magnesium pyrovanadate (Mg2V2O7) (space group C2/m); r2SCAN; density ρ 3.299 g/cc; average nearest-neighbor distance ⟨dNN⟩ 1.778 Å; a 6.334 Å; cell parameter along the b axis 8.622 Å; c-axis lattice parameter 4.950 Å; ∠(a, c) of the conventional cell 102.2 deg; vs experiment: Mg2V2O7 (triclinic, P-1): density = 3.1 g/cm³
MgZn4Te3Se2 (space group P1); PBEsol; static εr 10.5
Hf3MgN4 (space group Pm-3m); r2SCAN; V/N 11.2 A^3/atom
rock-salt TiC (space group Fm-3m), +1% uniaxial strain along [110]; r2SCAN; min. optical phonon freq. at Γ (imag. as negative) 495.9 1/cm